Task: estimate the mBEEF result for monoclinic SnTaNbTe6 [Cm] (remark: doubtful).
Answer: N(E) within ~0.2 eV of E_F 0.390 states/eV per atom

Q: What does GGA-PBEsol give for Hg2SiTe4 [Aem2]?
A: The E − E(I-4 ordering) is 53.33 meV per atom.